Simulation summary

1. Mg3Ag2Ga9 [Immm, no. 71]: DFT (r2SCAN) interband imaginary permittivity ε″ at 0.5 eV 88, interband imaginary permittivity ε″ at 0.75 eV 66, interband imaginary permittivity ε″ at 1 eV 60, interband imaginary permittivity ε″ at 1.25 eV 60, interband imaginary permittivity ε″ at 1.5 eV 55, interband imaginary permittivity ε″ at 2 eV 37
2. Yb2Pb [P63/mmc, no. 194]: DFT (r2SCAN) interband imaginary permittivity ε″ at 3 eV 11, interband imaginary permittivity ε″ at 5 eV 7.0
3. HfRhAl [Pnma]: DFT (r2SCAN) interband imaginary permittivity ε″ at 0.5 eV 32, interband imaginary permittivity ε″ at 0.75 eV 31, interband imaginary permittivity ε″ at 1 eV 34, interband imaginary permittivity ε″ at 1.25 eV 29, interband imaginary permittivity ε″ at 1.5 eV 32, interband imaginary permittivity ε″ at 2 eV 21
4. Mg3Au2Ga [Immm, no. 71]: DFT (r2SCAN) interband imaginary permittivity ε″ at 0.5 eV 64, interband imaginary permittivity ε″ at 0.75 eV 39, interband imaginary permittivity ε″ at 1 eV 33, interband imaginary permittivity ε″ at 1.25 eV 31, interband imaginary permittivity ε″ at 1.5 eV 30, interband imaginary permittivity ε″ at 2 eV 18
5. La2ScPd4Sb3 [P-4m2, no. 115]: DFT (r2SCAN) interband imaginary permittivity ε″ at 3 eV 11, interband imaginary permittivity ε″ at 5 eV 7.4
6. Mg3Rh3Zn [Cmmm]: DFT (r2SCAN) interband imaginary permittivity ε″ at 0.5 eV 42, interband imaginary permittivity ε″ at 0.75 eV 21, interband imaginary permittivity ε″ at 1 eV 16, interband imaginary permittivity ε″ at 1.25 eV 14, interband imaginary permittivity ε″ at 1.5 eV 17, interband imaginary permittivity ε″ at 2 eV 15
7. Pt9Zn2Sb [P4/mmm, no. 123]: DFT (r2SCAN) interband imaginary permittivity ε″ at 0.5 eV 53, interband imaginary permittivity ε″ at 0.75 eV 25, interband imaginary permittivity ε″ at 1 eV 32, interband imaginary permittivity ε″ at 1.25 eV 35, interband imaginary permittivity ε″ at 1.5 eV 44, interband imaginary permittivity ε″ at 2 eV 44
8. Ni2Ga [P-3m1]: DFT (r2SCAN) interband imaginary permittivity ε″ at 3 eV 6.5, interband imaginary permittivity ε″ at 5 eV 9.4
9. Sr6Mg7 [R-3m]: DFT (r2SCAN) interband imaginary permittivity ε″ at 0.5 eV 99, interband imaginary permittivity ε″ at 0.75 eV 40, interband imaginary permittivity ε″ at 1 eV 25, interband imaginary permittivity ε″ at 1.25 eV 17, interband imaginary permittivity ε″ at 1.5 eV 12, interband imaginary permittivity ε″ at 2 eV 5.5
10. Ba2InGe2 [P4/mbm, no. 127]: DFT (r2SCAN) interband imaginary permittivity ε″ at 0.5 eV 26, interband imaginary permittivity ε″ at 0.75 eV 39, interband imaginary permittivity ε″ at 1 eV 29, interband imaginary permittivity ε″ at 1.25 eV 20, interband imaginary permittivity ε″ at 1.5 eV 20, interband imaginary permittivity ε″ at 2 eV 20
11. AgAu4Zn2Si [R-3m, no. 166]: DFT (r2SCAN) interband imaginary permittivity ε″ at 3 eV 6.5, interband imaginary permittivity ε″ at 5 eV 4.5
12. CsK2Ag2Cl7 [I4/mmm, no. 139]: r2SCAN+rVV10 interband imaginary permittivity ε″ at 3 eV 0.13, interband imaginary permittivity ε″ at 5 eV 0.03